First-principles data

- tantalum diselenide [R-3m], 2D slab, 2-layer slab: rVV10 DOS within ~0.2 eV of EF 0.605 states/eV per atom
- lime (CaO), Sb_Ca, 1 in every 16 substituted: DFT-HSE06 (remark: doubtful: a missing or small moment may come from starting with too little spin, or none) calculated maximum bandgap in the neighbourhood of the Fermi energy 3.957 eV, calculated HOMO-LUMO energy gap ΔEHL 0.000 eV; vs experimental value: undoped CaO (Fm-3m): band gap 7.0 eV
- In3AlAs4 [P-4m2], Ga_In (site 1 of 2), 1 in every 12 substituted: DFT-HSE06 calculated maximum bandgap in the neighbourhood of the Fermi energy 0.920 eV, calculated HOMO-LUMO energy gap ΔEHL 0.920 eV
- BaSrTiRuO6 [F-43m]: AM05 net spin moment 0.2 Bohr magnetons per atom
- Ir4As4Te3Se [R3]: DFT-r2SCAN strong-absorption edge at α = 10 × 10⁴ cm⁻¹ 1.951 eV, reflectance at 589 nm 47.62 %, index of refraction n for 589 nm light 5.348, Im(ñ) at 589 nm 0.735, index of refraction n for 193 nm light 1.717, Im(ñ) at 193 nm 2.506
- Y8ZnAl2(1 0 0) surface [C2/m], thickness t = 8.8 Å: DFT-PBEsol DOS within ~0.2 eV of EF 1.262 states/eV per atom
- MgZr3N [Cmcm], neutral Zr vacancy (15-fold site), 30-atom cell, from the pure elements: DFT-PBEsol formation energy E_f 3.6 eV
- beta-MoSi2 [P6222], Ti substituting for Si, 1 in 18: DFT-PBEsol energy of substitution 0.7 eV
- YRhPtSi2 [I-4m2], Si_Rh^{×}, 25-atom supercell: DFT-r2SCAN DOS within ~0.4 eV of EF 0.435 states/eV per atom
- LaPdAuGe2, (100) slab, thickness ≈ 9 Å, indices referred to the ordered cell, Cd substituted for the outermost Au: BLYP work function Φ 3.5 eV
- TaNbPd [P4/nmm]: DFT-PBEsol average volume per atom 17 Å³ per atom
- Sr3MgAl8 [R3m], neutral Sr-on-Mg antisite, 48-atom cell, from the pure elements: DFT-PBEsol formation energy E_f -1.1 eV
- Sc2Cu2Bi [P4/mbm], V_Bi^{×}, 30-atom supercell: r2SCAN+rVV10 DOS within ~0.4 eV of EF 0.570 states/eV per atom
- BaMgSeSO8 [R3]: v2-sregTM hole eff. mass (directional harmonic avg.) 2.828 m_e
- Ta2RuFe3(10-10) surface [P6_3/mmc], thickness t = 12.4 Å: DFT-HSE06 calculated bandgap energy 0.0 eV
- Sc3Ir2Co [P-3m1]: MACE-MPA-0 (machine-learned potential) lowest zone-center optical phonon frequency (negative if imaginary) 67.86 cm^-1